Computed values

formula & system & functional & remark & segregation energy from a substitutional site in bulk NiSi (negative if bound) (most stable site) [eV] \\
\hline
tin substituted for nickel at the (110) twin boundary in MnP-structured NiSi & one solute atom per 0.68 nm² & DFT (r2SCAN) & not checked against measurements & -0.80 \\